- amorphous Ga₂O₃ (a-Ga₂O₃), O atom (bonded to 3 Ga; 2.69 Å from the defect) (the lower in coupling of 2 such) at an O vacancy holding one H (charge +1; as H on metal; the missing O was bonded to 3 Ga; nearest metals Ga at 2.0 Å, Ga at 2.0 Å, Ga at 2.2 Å, Ga at 3.1 Å and Ga at 3.3 Å): DFT (r2SCAN) (remark: such values missed their lab check; a learned potential made the glass) C_Q (e²qQ/h) of ¹⁷O 6.07 MHz, EFG tensor asymmetry 0.56
- amorphous In-Zn oxide (In:Zn = 2:1), O atom (bonded to 1 In and 2 Zn; to 1 In and 3 Zn without the defect; 2.99 Å from the defect) at two interstitial H from a split H2 (charge 0; as one H on metal and a hydroxyl; the metals nearest to either H are Zn at 1.6 Å, Zn at 1.7 Å, In at 2.6 Å, Zn at 2.6 Å and In at 2.6 Å): LAK on r2SCAN geometries (remark: such values missed their lab check; a learned potential made the glass) C_Q (e²qQ/h) of ¹⁷O 3.82 MHz
- a-InGaZnO (In:Ga:Zn = 2:1:3), O atom (neighbours Zn at 1.96 Å (which has 4 O), Ga at 1.99 Å (5 O), Zn at 2.03 Å (4 O), Zn at 2.06 Å (4 O); 3.7 Å from the defect) at interstitial H (charge -1; as H on metal; nearest metals Zn at 1.7 Å, Zn at 1.7 Å, Zn at 2.6 Å, Zn at 2.7 Å and Zn at 3.0 Å): DFT (r2SCAN) (remark: such values missed their lab check; a learned potential made the glass; usually not the lowest form at this charge; includes a lasting rearrangement of the glass) C_Q (e²qQ/h) of ¹⁷O 2.46 MHz, EFG tensor asymmetry 0.22
- a-InGaZnO (In:Ga:Zn = 10:1:1), O atom (bonded to 3 In and 1 Zn; 2.80 Å from the defect) at an O vacancy holding one H (charge -1; as H on metal; the missing O was bonded to 4 In; nearest metals In at 2.0 Å, In at 2.5 Å, In at 2.5 Å, Ga at 2.7 Å and In at 3.2 Å): HSE06 on r2SCAN geometries (remark: such values missed their lab check; a learned potential made the glass; it may ionize in a larger cell; metals trap two of the electrons, and in HSE06 such forms are almost never as stable as charge +1; includes a lasting rearrangement of the glass) C_Q (e²qQ/h) of ¹⁷O -3.13 MHz
- amorphous InGaZnO₄ (a-InGaZnO₄), O atom (bonded to 1 In, 2 Ga and 1 Zn; 3.01 Å from the defect) at an O vacancy with one H 2.7 Å away (charge -1; as H on metal; the missing O was bonded to 1 In and 3 Zn; the metals nearest to the vacant site are In at 1.4 Å, Zn at 2.2 Å, Zn at 2.4 Å, Zn at 3.0 Å and In at 3.2 Å): HSE06 on r2SCAN geometries (remark: such values missed their lab check; a learned potential made the glass; metals trap two of the electrons, and in HSE06 such forms are almost never as stable as charge +1; includes a lasting rearrangement of the glass) C_Q (e²qQ/h) of ¹⁷O -1.52 MHz
- amorphous In-Ga oxide (In:Ga = 1:5), O atom (bonded to 2 Ga; 2.91 Å from the defect) at an O vacancy holding one H (charge -1; as H on metal; the missing O was bonded to 1 In and 2 Ga; nearest metals Ga at 1.4 Å, Ga at 1.6 Å, In at 2.4 Å, Ga at 2.8 Å and Ga at 3.4 Å): HSE06 on r2SCAN geometries (remark: such values missed their lab check; a learned potential made the glass; metals trap two of the electrons, and in HSE06 such forms are almost never as stable as charge +1) C_Q (e²qQ/h) of ¹⁷O 4.23 MHz
- a-In-Ga-O (cation ratio In:Ga = 2:1), O atom (bonded to 4 In; 3.77 Å from the defect) (the higher in coupling of 2 such) at an O vacancy with one H 4.3 Å away (charge -1; as H on metal; the missing O was bonded to 2 In and 1 Ga; the metals nearest to the vacant site are In at 1.8 Å, In at 2.0 Å, In at 2.2 Å, In at 2.3 Å and In at 3.8 Å): HSE06 on r2SCAN geometries (remark: such values missed their lab check; a learned potential made the glass; it may ionize in a larger cell; metals trap two of the electrons, and in HSE06 such forms are almost never as stable as charge +1) C_Q (e²qQ/h) of ¹⁷O 1.50 MHz
- a-InGaZnO (In:Ga:Zn = 1:4:1), O atom (bonded to 1 In, 2 Ga and 1 Zn at 1.88 to 2.19 Å), defect-free, quenched sample 7: LAK on r2SCAN geometries (remark: such values missed their lab check; a learned potential made the glass) C_Q (e²qQ/h) of ¹⁷O -2.84 MHz
- a-InGaZnO (In:Ga:Zn = 3:2:1), O atom (bonded to 2 In and 1 Ga; 2.35 Å from the defect) at an O vacancy holding one H (charge -1; as H on metal; the missing O was bonded to 1 In and 2 Ga; nearest metals Ga at 1.8 Å, In at 2.4 Å, Ga at 2.8 Å, In at 3.4 Å and Ga at 3.5 Å): HSE06 on r2SCAN geometries (remark: such values missed their lab check; a learned potential made the glass; it may ionize in a larger cell; metals trap two of the electrons, and in HSE06 such forms are almost never as stable as charge +1) C_Q (e²qQ/h) of ¹⁷O 6.30 MHz
- a-Ga-Zn-O (cation ratio Ga:Zn = 2:1), O atom (bonded to 2 Ga and 1 Zn; 2.87 Å from the defect) at an O vacancy (charge 0; the missing O was bonded to 2 Ga and 1 Zn; nearest metals Ga at 1.5 Å, Ga at 1.5 Å, Zn at 2.3 Å, Ga at 2.9 Å and Ga at 3.3 Å): LAK on r2SCAN geometries (remark: such values missed their lab check; a learned potential made the glass) C_Q (e²qQ/h) of ¹⁷O 4.92 MHz
- a-Ga-Zn-O (cation ratio Ga:Zn = 1:1), O atom (bonded to 2 Ga and 1 Zn; 3.13 Å from the defect) at interstitial H (charge -1; as H on metal; nearest metals Zn at 1.6 Å, Zn at 1.7 Å, Ga at 2.8 Å, Ga at 3.3 Å and Zn at 3.4 Å): HSE06 on r2SCAN geometries (remark: such values missed their lab check; a learned potential made the glass; usually not the lowest form at this charge; includes a lasting rearrangement of the glass) C_Q (e²qQ/h) of ¹⁷O 5.30 MHz
- a-Ga-Zn-O (cation ratio Ga:Zn = 1:2), O atom (bonded to 1 Ga and 2 Zn; 2.84 Å from the defect) at an O vacancy holding one H (charge +1; as H on metal; the missing O was bonded to 1 Ga and 3 Zn; nearest metals Zn at 1.7 Å, Zn at 2.3 Å, Zn at 2.5 Å, Zn at 2.6 Å and Ga at 3.3 Å): LAK on r2SCAN geometries (remark: such values missed their lab check; a learned potential made the glass; includes a lasting rearrangement of the glass) C_Q (e²qQ/h) of ¹⁷O 5.08 MHz
- a-InGaZnO (In:Ga:Zn = 5:1:3), O atom (bonded to 2 In and 2 Zn at 1.97 to 2.23 Å), defect-free, quenched sample 6: LAK on r2SCAN geometries (remark: such values missed their lab check; a learned potential made the glass; the sign means little, as η is near 1) C_Q (e²qQ/h) of ¹⁷O 1.83 MHz
- amorphous In-Ga-Zn oxide (In:Ga:Zn = 3:1:2), O atom (of a hydroxyl; neighbours Zn at 1.92 Å (which has 4 O), In at 2.18 Å (7 O), In at 2.57 Å (6 O); H at 0.993 Å; 0.99 Å from the defect) at an O vacancy holding two H (charge +2; as one H on metal and a hydroxyl; the missing O was bonded to 1 In and 2 Zn; nearest metals Zn at 1.9 Å, Zn at 2.0 Å, In at 2.1 Å, In at 3.3 Å and Ga at 3.4 Å): HSE06 on r2SCAN geometries (remark: such values missed their lab check; a learned potential made the glass; the sign means little, as η is near 1) C_Q (e²qQ/h) of ¹⁷O -4.93 MHz, EFG tensor asymmetry 0.96
- a-Ga-Zn-O (cation ratio Ga:Zn = 5:1), O atom (bonded to 2 Ga and 2 Zn; to 2 Ga and 1 Zn without the defect; 2.74 Å from the defect) at interstitial H (charge -1; as a hydroxyl; nearest metals Ga at 2.3 Å, Zn at 2.4 Å, Ga at 2.6 Å, Ga at 3.1 Å and Zn at 3.2 Å): DFT (r2SCAN) (remark: such values missed their lab check; a learned potential made the glass; metals trap two of the electrons) C_Q (e²qQ/h) of ¹⁷O 5.06 MHz, EFG tensor asymmetry 0.53
- a-In-Ga-O (cation ratio In:Ga = 3:1), O atom (bonded to 3 In; 2.44 Å from the defect) at an O vacancy holding two H (charge 0; as two H on metals; the missing O was bonded to 3 In and 1 Ga; nearest metals Ga at 2.1 Å, In at 2.2 Å, In at 2.2 Å, In at 2.3 Å and In at 3.6 Å): DFT (r2SCAN) (remark: such values missed their lab check; a learned potential made the glass) C_Q (e²qQ/h) of ¹⁷O 3.57 MHz, EFG tensor asymmetry 0.57
- a-Ga-Zn-O (cation ratio Ga:Zn = 1:5), O atom (bonded to 4 Zn; 2.71 Å from the defect) at interstitial H (charge -1; as H on metal; nearest metals Zn at 1.6 Å, Zn at 1.8 Å, Zn at 3.1 Å, Zn at 3.2 Å and Ga at 3.3 Å): HSE06 on r2SCAN geometries (remark: such values missed their lab check; a learned potential made the glass; usually not the lowest form at this charge) C_Q (e²qQ/h) of ¹⁷O -2.04 MHz
- a-InGaZnO (In:Ga:Zn = 2:1:1), O atom (bonded to 1 In, 1 Ga and 2 Zn; 2.95 Å from the defect) at an O vacancy with one H 3.1 Å away (charge -1; as H on metal; the missing O was bonded to 1 Ga and 2 Zn; the metals nearest to the vacant site are Zn at 1.6 Å, Ga at 1.6 Å, Zn at 2.2 Å, Zn at 2.6 Å and In at 3.3 Å): LAK on r2SCAN geometries (remark: such values missed their lab check; a learned potential made the glass; the structure isn't a minimum in HSE06; it may ionize in a larger cell; metals trap two of the electrons, and in HSE06 such forms are almost never as stable as charge +1) C_Q (e²qQ/h) of ¹⁷O 2.44 MHz
- a-In-Zn-O (cation ratio In:Zn = 1:3), O atom (bonded to 3 In; to 3 In and 1 Zn without the defect; 3.76 Å from the defect) at an O vacancy holding two H (charge +2; as one H on metal and a hydroxyl; the missing O was bonded to 1 In and 3 Zn; nearest metals In at 1.9 Å, Zn at 2.2 Å, Zn at 2.2 Å, Zn at 2.3 Å and In at 3.3 Å): LAK on r2SCAN geometries (remark: such values missed their lab check; a learned potential made the glass) C_Q (e²qQ/h) of ¹⁷O 5.41 MHz
- a-In-Zn-O (cation ratio In:Zn = 1:1), O atom (bonded to 3 In and 1 Zn; 3.64 Å from the defect) at interstitial H (charge -1; as a hydroxyl; nearest metals Zn at 2.3 Å, In at 2.5 Å, Zn at 2.5 Å, Zn at 2.7 Å and In at 3.0 Å): LAK on r2SCAN geometries (remark: such values missed their lab check; a learned potential made the glass; it may ionize in a larger cell; metals trap two of the electrons, and in HSE06 such forms are almost never as stable as charge +1; includes a lasting rearrangement of the glass; the sign means little, as η is near 1) C_Q (e²qQ/h) of ¹⁷O 1.57 MHz
- amorphous In-Ga-Zn oxide (In:Ga:Zn = 3:1:1), O atom (bonded to 2 In and 1 Zn; 3.18 Å from the defect) at interstitial H (charge +1; as a hydroxyl; nearest metals In at 2.6 Å, In at 2.6 Å, In at 2.6 Å, Ga at 2.7 Å and In at 2.8 Å): HSE06 on r2SCAN geometries (remark: such values missed their lab check; a learned potential made the glass; includes a lasting rearrangement of the glass) C_Q (e²qQ/h) of ¹⁷O 5.60 MHz
- a-InGaZnO (In:Ga:Zn = 2:3:1), O atom (bonded to 3 Ga; 3.46 Å from the defect) at interstitial H (charge -1; as a hydroxyl; nearest metals Ga at 2.3 Å, Ga at 2.4 Å, In at 2.7 Å, In at 2.8 Å and In at 3.0 Å): DFT (r2SCAN) (remark: such values missed their lab check; a learned potential made the glass; metals trap two of the electrons, and in HSE06 such forms are almost never as stable as charge +1; includes a lasting rearrangement of the glass) C_Q (e²qQ/h) of ¹⁷O 5.57 MHz, EFG tensor asymmetry 0.29
- a-InGaZnO (In:Ga:Zn = 4:1:1), O atom (bonded to 3 In and 1 Zn at 1.94 to 2.20 Å), defect-free, quenched sample 7: LAK on r2SCAN geometries (remark: such values missed their lab check; a learned potential made the glass) C_Q (e²qQ/h) of ¹⁷O -2.71 MHz
- amorphous In2O3, O atom (bonded to 4 In; 3.93 Å from the defect) at interstitial H (charge -1; as a hydroxyl; nearest metals In at 2.6 Å, In at 2.7 Å, In at 2.7 Å, In at 2.7 Å and In at 2.9 Å): LAK on r2SCAN geometries (remark: such values missed their lab check; a learned potential made the glass; it may ionize in a larger cell; metals trap two of the electrons, and in HSE06 such forms are almost never as stable as charge +1) C_Q (e²qQ/h) of ¹⁷O 2.29 MHz